At the B3LYP-D4/C-PCM with no outer waters level, aqueous [Si(H2SiO4)(H3SiO4)(OH)2]⁻ (tetrahedral, singlet, ligand bound by 2 O, protonated at O ×5; ligand, in any protonation state: silicate) shows a bond distance R(Si–O) to the ligand of 1.621 Å and a Si–OH distance of 1.638 Å.